r²SCAN+U predicts that Co2Ge3O8 (C2/m) has an effective mass of electrons along the crystallographic b axis of 0.31 m0, an effective electron mass at 7° to the c direction of 0.36 m0 and a m_n* at 7° to the bc-plane normal of 0.45 m0.
r²SCAN+rVV10 gives tellurium tetrafluoride (C2/c) a m_e* at 17° from [10−1] of 0.82 m0, an effective mass of electrons along the crystallographic b axis of 1.1 m0 and a m_e* at 8° from [101] of 2.4 m0.
r²SCAN+U predicts that the magnesium nickel palladium oxide MgNiPdO4 (Imma) has an effective mass of electrons along the crystallographic b axis of 0.77 m0, an a-axis electron effective mass of 0.90 m0 and an effective mass of electrons along the crystallographic c axis of 1.5 m0.
r²SCAN+rVV10 predicts that KAsSe2 (Cc) has an effective mass of electrons along the crystallographic b axis of 0.64 m0, an effective mass of electrons at an angle of 3° to the crystallographic a axis of 0.87 m0 and an electron effective mass at 3° from the normal to the ab plane of 1.7 m0.
r²SCAN+U predicts that the chromium titanium oxide Cr2TiO5 (Cmcm) has an a-axis electron effective mass of 1.2 m0, an effective mass of electrons along the crystallographic c axis of 2.8 m0 and an effective mass of electrons along the crystallographic b axis of 15 m0.
r²SCAN predicts that CuAuF6 (P21/c) has an electron effective mass at 5° from the normal to the ab plane of 0.84 m0, an effective mass of electrons along the crystallographic b axis of 1.0 m0 and an effective mass of electrons at an angle of 5° to the crystallographic a axis of 1.3 m0.
r²SCAN+U predicts that the sodium cerium neptunium chloride Na2CeNpCl8 (P-1) has an effective mass of electrons along the crystallographic c axis of 4.6 m0.
r²SCAN+rVV10 predicts that the strontium gallium antimonide Sr3GaSb3 (P21/c) has an effective electron mass at 7° to the c direction of 0.46 m0, an effective mass of electrons along the crystallographic b axis of 0.77 m0 and a m_n* at 7° to the bc-plane normal of 0.82 m0.
r²SCAN+U gives the thallium indium uranium iodide TlIn2UI6 (R3) an electron effective mass in the ab plane of 1.7 m0 and an effective mass of electrons along the crystallographic c axis of 1.1 m0.
r²SCAN+rVV10 gives silver dicyanamide (Pnma) an a-axis electron effective mass of 0.38 m0, an effective mass of electrons along the crystallographic b axis of 0.82 m0 and an effective mass of electrons along the crystallographic c axis of 20 m0.
r²SCAN+U predicts that the indium chromium vanadium oxide InCr2VO6 (R3) has an electron effective mass in the ab plane of 36 m0.
r²SCAN+rVV10 gives tungsten ditelluride (P-6m2) an electron effective mass in the ab plane of 0.46 m0 and an effective mass of electrons along the crystallographic c axis of 0.66 m0.